formula; symmetry; theory; bulk elastic modulus [GPa]; experimental value
damiaoite (PtIn2); -; DFT-PBEsol; 108; -
NiRuAl; P3m1; MACE-MPA-0 (machine-learned potential); 201; -
Hg2ZnS3; P3m1; SevenNet-0 (machine-learned potential); 51; -
K4Li4TeS3; I4mm; PET-OMAD-S (machine-learned potential); 25; -
GaIn2As2Sb; I-4m2; PET-OMat-S (machine-learned potential); 47; -
aurostibite (AuSb2); -; PET-OMAD-S (machine-learned potential); 82; -
LiIO3; P63; DFT-PBEsol; 39; bulk modulus 33.53 GPa (hexagonal, 293 K, adiabatic, Hill average from single-crystal elastic constants, ultrasonic pulse)
Zr2RuC; P63/mmc; DFT-PBEsol; 189; -
zinc-blende AlP; -; PET-OMAD-S (machine-learned potential); 83; bulk modulus 95 GPa
ZrHfNb2N4; P-6m2; DFT (r2SCAN); 295; -
InBP2; P-4m2; PET-OMAD-S (machine-learned potential); 100; -
LaCdGe; P63mc; PET-OMAD-S (machine-learned potential); 63; -